[RPBE] Al3Sc (Pm-3m), Ag on Sc's site (remark: not checked against measurements): ΔEf relative to the most stable Ag site (Al-rich limit set by E_f = 0 for a native defect) = 0.25 eV, ΔEf relative to the most stable Ag site (Sc-rich limit set by E_f = 0 for a native defect) = 3.22 eV, formation energy relative to the most stable Ag site, at the midpoint of the chemical potential range = 1.73 eV